1. 200 nm-grained silver with Σ5(310) coincidence site lattice boundaries and an addition of 1% zirconium: DFT-PBE energy of the segregated relative to the unsegregated state -0.696 eV
2. 200 nm-grained aluminum with Σ5(310) coincidence site lattice boundaries and an addition of 1% yttrium: DFT-PBE energy of the segregated relative to the unsegregated state -1.41 eV